We ran r2SCAN meta-GGA on Ruddlesden-Popper distrontium titanate [I4/mmm] and found that its in-plane (ab) electron effective mass is 0.45 mₑ.